Computed values

| compound | symmetry | system | theory | result |
|---|---|---|---|---|
| cubic NiCu2Al | F-43m | pressure: 6 GPa | WC | lowest Γ-point phonon frequency excluding acoustic modes (imaginary reported as negative) 185.2 cm-1 |
| monoclinic CSi7 | Cm | (001) in-plane biaxial strain of +1.5%, no out-of-plane cell relaxation | PBEsol | average distance from each atom to its closest neighbor 2.148 angstrom; shortest center-to-vertex distance in the C coordination polyhedron 1.929 angstrom; distance from carbon to the furthest atom in its first coordination sphere 2.113 angstrom |
| GaSe | - | sheet | PBE+D3 | E_vac − E_VBM 5.71 eV |
| tetragonal Pb2HgSn2Te5 | P4mm | under biaxial strain of -1% in the (001) plane | PBEsol | volume per atom 29.9 A^3/atom |
| hexagonal K6ZnTe4 | P63mc | under biaxial strain of +1% in the (0001) plane | PBE | harmonic average of the effective mass of holes over crystal directions 0.743 m0; elastic strain energy 0.654 meV atom⁻¹; mean biaxial stress (tension positive) 0.275 GPa |
| monoclinic PbCd2S3 | Cc | - | PBEsol | m_e* 0.75 m0 |
| trigonal RuCoNi | P3m1 | under biaxial strain of +1% in the (0001) plane | PBEsol | density of states N(E) averaged over approximately E_F ± 0.2 eV 1.456 states/eV per atom; mean Fermi velocity ⟨v_F⟩ 2.946 10⁵ m/s; spin polarization ratio near the Fermi energy -19.53 %; largest on-site spin moment 1.357 Bohr magnetons; elastic strain energy 3.874 meV atom⁻¹; mean biaxial stress (tension positive) 5.458 GPa |
| hexagonal Sc2GaAlO6 | P-6m2 | (0001) in-plane biaxial strain of -3.6%, no out-of-plane cell relaxation | PW91 | harmonic average of the effective mass of holes over crystal directions 1.265 m0; elastic strain energy 44.57 meV atom⁻¹; mean biaxial stress (tension positive) -19.24 GPa |